Task: estimate the DFT (r2SCAN) result for BaSrCdAs2 (space group Cmc2_1, no. 36) (remark: doubtful).
Answer: average ε_∞ 9.139 and mean long-wavelength refractive index 3.023

Q: What does DFT (PBEsol) give for K2SBr6 (space group Fm-3m, no. 225)?
A: The average ε_∞ is 5.353, the mean long-wavelength refractive index is 2.314 and the linear birefringence (e-ray index minus o-ray index) is 0.000.